Simulation summary

We ran DFT (PBE) on the indium scandium oxide InScO₃ [R3, rhombohedral] (remark: doubtful) and found that its hole effective mass (harmonic mean over directions) is 1.357 m₀. We ran PBEsol+U on CdZn5S6 [P3m1] (at 0.5 GPa) and found that its hole effective mass (harmonic mean over directions) is 0.594 m₀. We ran DFT (r2SCAN) on Ge₇Si₃ [Imm2, orthorhombic] and found that its hole effective mass (harmonic mean over directions) is 0.122 m₀. We ran WC on the yttrium scandium aluminum oxide Y₂ScAlO₆ [P6̄m2, hexagonal] (pressurized to 9 GPa) and found that its hole effective mass (harmonic mean over directions) is 1.353 m₀. We ran DFT (PBEsol) on the barium scandium oxide Ba₃Sc₂O₆ [I4/mmm, tetragonal] and found that its hole effective mass (harmonic mean over directions) is 1.369 m₀, its G_VRH is 47.94 GPa, its Hill-averaged Young's modulus is 124.5 GPa, its elastic constant C11 is 159.3 GPa and its elastic constant C12 is 97.30 GPa. When the strontium lead zirconium oxide SrPbZr₂O₆ [P4/mmm, tetragonal] is calculated with DFT (PBEsol) (remark: doubtful), the hole effective mass (harmonic mean over directions) is 1.778 m₀. We ran GLLB-SC on the scandium gallium aluminum oxide ScGa₂AlO₆ [R3, rhombohedral] (remark: doubtful) and found that its hole effective mass (harmonic mean over directions) is 1.216 m₀. We ran PW91 on a freestanding sheet of GaSBr (lattice fixed to that of CrSBr) and found that its hole effective mass (harmonic mean over directions) is 0.427 m₀. We ran DFT (PBEsol) on In4Ga2P3As3 [Cm] (-1% uniaxial strain along [001]) (remark: doubtful: the gap is so narrow that the bands may be inverted) and found that its hole effective mass (harmonic mean over directions) is 0.062 m₀. We ran DFT (r2SCAN) on the magnesium zinc oxide Mg₃Zn₅O₈ [Pm, monoclinic] ([001] axis strained by +2%, remaining dimensions unchanged) and found that its hole effective mass (harmonic mean over directions) is 0.940 m₀, its strain energy per atom is 2.874 meV/atom and its tension-positive uniaxial stress is 3.979 GPa. When the potassium lanthanum tin oxide KLaSn₂O₆ [P4/mmm, tetragonal] is calculated with DFT (PBE) (remark: doubtful), the hole effective mass (harmonic mean over directions) is 2.000 m₀. When the rubidium potassium platinum iodide RbKPtI₆ [F4̄3m, cubic] ([111] axis strained by +1.5%, remaining dimensions unchanged) is calculated with DFT (PBEsol) (remark: doubtful: the gap is so narrow that the bands may be inverted), the hole effective mass (harmonic mean over directions) is 0.747 m₀. When Sb₄O₄SeTe [C2/m, monoclinic] is calculated with DFT (r2SCAN) (remark: doubtful), the hole effective mass (harmonic mean over directions) is 0.525 m₀. When 3R-MoSSe [R3m] (+1% biaxial strain in the (0001) plane) is calculated with GLLB-SC, the hole effective mass (harmonic mean over directions) is 0.753 m₀. When the sodium bismuth telluride NaBiTe₂ [I4₁/amd, tetragonal] is calculated with DFT (PBEsol) (remark: doubtful), the hole effective mass (harmonic mean over directions) is 0.666 m₀. When SiGe [C2/c] (at 1 GPa) is calculated with DFT (PBE), the hole effective mass (harmonic mean over directions) is 0.143 m₀. We ran DFT (PBEsol) on Ga₅NP₃As [Imm2, orthorhombic] and found that its hole effective mass (harmonic mean over directions) is 0.150 m₀, its G_VRH is 54.14 GPa, its Hill-averaged Young's modulus is 135.9 GPa, its Poisson's ratio (Hill) is 0.255 and its empirically predicted hardness H_V is 8.175 GPa. When silicon(IV) oxide [Pccn, orthorhombic] (+2% (100) biaxial strain) is calculated with optB88-vdW (remark: doubtful), the hole effective mass (harmonic mean over directions) is 2.362 m₀. We ran PBE+D3(BJ) on the indium gallium selenide InGa₃Se₄ [P3m1, trigonal] (-0.5% (0001) biaxial strain) and found that its hole effective mass (harmonic mean over directions) is 0.192 m₀, its strain energy per atom is 0.464 meV/atom and its average in-plane stress (σ_xx + σ_yy)/2 (tensile > 0) is -0.511 GPa. When TiRuTe [F-43m] (+4.5% biaxial strain in the (111) plane, other dimensions held) is calculated with rSCAN, the hole effective mass (harmonic mean over directions) is 0.512 m₀, the strain energy per atom is 74.22 meV/atom and the average in-plane stress (σ_xx + σ_yy)/2 (tensile > 0) is 12.46 GPa. When the magnesium cadmium zinc oxide Mg₂CdZn₃O₆ [P3m1, trigonal] (-1.2% (112̄0) biaxial strain) is calculated with DFT (PBEsol), the hole effective mass (harmonic mean over directions) is 1.129 m₀, the strain energy per atom is 2.781 meV/atom and the average in-plane stress (σ_xx + σ_yy)/2 (tensile > 0) is -3.697 GPa. When Ba2SrTi3O9 [Cmmm] (-1% biaxial strain in the (001) plane) is calculated with DFT (PBEsol) (remark: doubtful), the hole effective mass (harmonic mean over directions) is 1.144 m₀. We ran DFT (PBE) on the scandium copper aluminum oxide ScCu₃Al₂O₆ [C2/m, monoclinic] (remark: doubtful) and found that its hole effective mass (harmonic mean over directions) is 4.045 m₀. We ran vdW-DF on ditantalum pentoxide [Pmmn, orthorhombic] (+0.75% (001) biaxial strain) and found that its hole effective mass (harmonic mean over directions) is 2.245 m₀. When AgAuS [Cmcm] is calculated with DFT (PBEsol), the hole effective mass (harmonic mean over directions) is 0.120 m₀, the G_VRH is 13.19 GPa, the Hill-averaged Young's modulus is 35.60 GPa, the Poisson's ratio (Hill) is 0.349 and the longitudinal acoustic velocity (polycrystalline average) is 2.465 km s⁻¹. When GeSiO₄ [P2₁, monoclinic] (pressurized to 6 GPa) is calculated with DFT (PBEsol), the hole effective mass (harmonic mean over directions) is 1.843 m₀. We ran DFT (PBE) on wurtzite-derived zinc silicon nitride (uniaxially strained by +1.5% along [100]) and found that its hole effective mass (harmonic mean over directions) is 1.155 m₀, its strain energy per atom is 2.018 meV/atom and its tension-positive uniaxial stress is 4.540 GPa. We ran DFT (PBEsol) on GaAlInN3 [P3m1] and found that its hole effective mass (harmonic mean over directions) is 0.708 m₀, its G_VRH is 132.7 GPa, its Hill-averaged Young's modulus is 331.3 GPa, its elastic constant C11 is 423.6 GPa and its elastic constant C12 is 137.7 GPa. We ran DFT (PBEsol) on the lanthanum yttrium gallium oxide LaYGa₂O₆ [R32, rhombohedral] (pressurized to 10 GPa) (remark: doubtful) and found that its hole effective mass (harmonic mean over directions) is 1.630 m₀. We ran DFT (PBE) on wurtzite SnC [P63mc] (+0.75% biaxial strain in the (0001) plane) and found that its hole effective mass (harmonic mean over directions) is 0.216 m₀, its strain energy per atom is 1.562 meV/atom and its average in-plane stress (σ_xx + σ_yy)/2 (tensile > 0) is 2.174 GPa. We ran DFT (LDA) on MoSeTe [P6̄m2, hexagonal] and found that its hole effective mass (harmonic mean over directions) is 0.738 m₀, its G_VRH is 39.81 GPa, its Hill-averaged Young's modulus is 94.95 GPa, its elastic constant C11 is 170.6 GPa and its elastic constant C12 is 39.78 GPa. We ran DFT (PBEsol) on a freestanding sheet of tin cadmium selenide SnCdSe₂ (uniaxial ε = +1.5% along the shortest lattice translation) and found that its hole effective mass (harmonic mean over directions) is 0.675 m₀, its strain energy per atom is 0.835 meV/atom and its in-plane uniaxial stress (+ tensile, − compressive) is 0.376 N/m.